According to DFT (PBEsol), a single Au adatom on bare Ti-terminated TiN(111) (not reacted with the substrate) (remark: the same calculation in r2SCAN+rVV10 missed its lab check; the program warned about an electronic state; the slab's magnetism may be an artefact) has an adatom adsorption energy vs. free atom, sign chosen so that positive means bound of 4.52 eV. According to optB88-vdW//rev-vdW-DF2, the reaction RuOF4(g) + SiH(CH3)3(g) → Ru(s) + SiF4(g) + CO(g) + 2 H2(g) + 2 CH3(g) (remark: this method missed its lab check, putting depositions too far uphill) has a reaction energy from total electronic energies of -2.94 eV, a ΔG_rxn (200 °C, each gas at 1 bar) of -5.97 eV, a ΔG_rxn (300 °C, each gas at 1 bar) of -6.49 eV and a ΔG_rxn (400 °C, each gas at 1 bar) of -7.01 eV. According to optB88-vdW//rev-vdW-DF2, Al(hfac) adsorbed on Cu(111) (hfac: hexafluoroacetylacetonate) (remark: the same calculation in rev-vdW-DF2 missed its lab check) has a reaction energy of formation from solid aluminum and the gases H2O, CH4, HF and H2 of 6.99 eV. According to ωB97M-V//ωB97X-D3(BJ), the gas-phase dissociation SiMe3Cl⁺ → SiMe2Cl⁺ + CH3 (remark: not checked against measurements) has a D(0 K) of 0.83 eV. According to transition-state theory on r²SCAN+rVV10 (no better than guessing on published processes), the initial uptake of Mo(CO)6 after the inhibitor hexafluoroacetylacetone (enol) (100 Pa; a layer with a one-molecule gap in each cell wherever it stays) on bare W(110) versus amorphous Si3N4 with 4.3 NH2 and 4.3 NH per nm² (precursor supplied at 10 Pa) (remark: this method missed its lab check on sticking probabilities; first steps on ideal surfaces, not a film's selectivity; one patch of a glass that a learned potential made; the slab has a lower form; this approach missed its lab check on selectivity; uptake on W(110) may be too high) has a log10 of the uptake rate ratio of W(110) to Si3N4 at 150 °C of 13.8, a log10 of the uptake rate ratio of W(110) to Si3N4 at 250 °C of 11.9 and a log10 of the uptake rate ratio of W(110) to Si3N4 at 350 °C of 10.5. At the HSE06 on r²SCAN+rVV10 geometries level, Er in place of Al at the 180° domain wall on (10-10) in wurtzite AlN (the zigzag inversion boundary IDB*, charge 0, one defect per 93 Å² of wall, wall moving held flat) (remark: not checked against measurements) shows an energy barrier for the domain wall to step through the defect in the easier direction of 3.217 eV, an Ea for the wall step through the defect, harder direction of 3.342 eV, a ΔE_barrier for the DW to pass the defect, overall, easier direction of 3.296 eV, an overall energy barrier for the domain wall to pass the defect, harder direction of 3.342 eV and a clean-wall barrier for an equal wall area of 3.071 eV. At the r²SCAN-D4//ωB97X-D3(BJ) level, the gas-phase dissociation AuMe(NH3) → AuMe + NH3 (remark: not checked against measurements) shows a bond cleavage energy at 0 K of 1.27 eV. According to RPBE//rev-vdW-DF2, the reaction Hacac* → acac* + H* on Ru/Si-terminated CsCl-type RuSi(110) (Hacac: acetylacetone (enol), acac: acetylacetonate) (remark: the reactant is unbound in this method, so this means little) has an Ea from the adsorbed reactant of 0.55 eV. At the r2SCAN meta-GGA level, V(O)-mediated N(O) diffusion in monoclinic ZrO2 (path: the lowest for long-range travel along one line, charge -1) (remark: a rival form or path lies close; not checked against measurements) shows a migration volume (positive if pressure raises the barrier) of -2.7 Å³, a ∂Em/∂ε_biax in the (001) plane, tensile strain positive of 7 meV/% and a strain derivative of the migration barrier for uniaxial stress along [100] (tensile strain positive) of 19 meV/%. According to HSE06-D3(BJ)//r²SCAN+rVV10, the reaction O-H* + CoCp(CO)2 → O-Co(CO)2* + CpH (CoCp(CO)2 = dicarbonyl(cyclopentadienyl)cobalt) on methyl-functionalized amorphous SiO2 (model of SiOCH) with 2.8 Si-CH3/nm² and 1.4 OH/nm² (surface cell area 1.45 nm²) (remark: not checked against measurements; one patch of a glass that a learned potential made; the slab may have a lower form) has an E(adsorbed products) − E(separated reactants) of 0.67 eV. According to DD-PBE0 on HSE06 geometries, a Si-on-N antisite defect adjacent to a N vacancy in β-Si3N4 (charge -1, spin 1/2, on the N site with 3 Si at a mean 1.74 Å and the N site with 3 Si at a mean 1.74 Å, about C1 symmetry, nucleus: Si with 3 N at 1.74 to 1.78 Å and 1 Si at 2.21 Å, 4.73 Å from the atom with the most spin) (remark: this charge is never the stable one) has a spin density integrated over the atom's Voronoi cell of 0.107 electrons. According to HSE06 hybrid DFT, Ag on Sn's site in rutile SnO2 (space group P42/mnm) (in its lowest form at each charge) (remark: the supercell may bias an open shell's anisotropy; not checked against measurements) has a (0/-1) charge transition level above the VBM at -1.5% hydrostatic volume change of 1.545 eV, a (0/-1) charge transition level above the VBM at +1.5% hydrostatic volume change of 1.360 eV, a defect level E(0/-1) − Ev, (001) biaxial strain of -2% of 1.693 eV, a defect level E(0/-1) − Ev, (001) biaxial strain of +2% of 1.404 eV, a Fermi level above EV at which the stable charge state changes between 0 and -1, at -1% strain under uniaxial stress along [100] of 1.473 eV and a Fermi level above EV at which the stable charge state changes between 0 and -1, at +1% strain under uniaxial stress along [100] of 1.430 eV.